Computed values

| compound | symmetry | functional | remark | enthalpy of formation [eV/atom] |
|---|---|---|---|---|
| SbScSnTe4 | R3m | HSE06 hybrid DFT | doubtful: it includes the strain energy of another functional's geometry | -0.62 |
| AuBiMg | P3m1 | DFT (PBEsol) | - | -0.18 |
| Mn3Ni6PdPt2 | C2/m | SOGGA | - | -0.17 |
| PtTe | R3m | SevenNet-0 (machine-learned potential) | - | -0.35 |
| AuBa2Sr2Zn | P-4m2 | r2SCAN meta-GGA | - | -0.26 |
| Pb4S3Se2Sr | Immm | DFT (PBEsol) | - | -0.86 |
| CaHg3La2 | P4/mmm | DFT (PBEsol) | - | -0.58 |
| Ti2ZnZr3 | P4/mmm | r2SCAN-L | - | -0.04 |
| CsLi2RbSe4Zr | P2 | HSE06 hybrid DFT | - | -1.46 |
| MgSrZn4 | P6/mmm | r2SCAN meta-GGA | - | -0.25 |
| BaIrNiO6Sr | F-43m | TPSS | doubtful: it includes the strain energy of another functional's geometry | -1.65 |
| C2Co4Ru2ScZr | I4/mmm | r2SCAN meta-GGA | - | -0.24 |
| Cu3AlGa2S6 | C2/m | DFT-LDA | - | -0.59 |
| CGaTa2 | R3m | MACE-MPA-0 (machine-learned potential) | - | -0.53 |
| Al5CoNbTi | P4/mmm | BEEF-vdW | - | -0.29 |
| Mg3Sc2 | R-3m | r2SCAN meta-GGA | - | 0.02 |
| Al2VZr | P4/mmm | HSE06 hybrid DFT | - | -0.32 |
| AlCuSeTe | Cc | PET-OMAD-S (machine-learned potential) | - | -0.43 |
| Hf2RuTa | P4/mmm | rSCAN | - | -0.37 |
| As2Bi4Se3 | P-3m1 | SevenNet-l3i5+D3(BJ) (machine-learned potential) | - | -0.22 |
| full-Heusler AuBa2Sb | - | RPA@r2SCAN | - | -1.08 |
| Zr3Mo3C4 | C2 | HSE06 hybrid DFT | - | -0.42 |
| GePb5Se6 | C2/m | r2SCAN meta-GGA | - | -0.57 |
| AlN8Sc7 | P4/mmm | DFT (PBEsol) | - | -1.94 |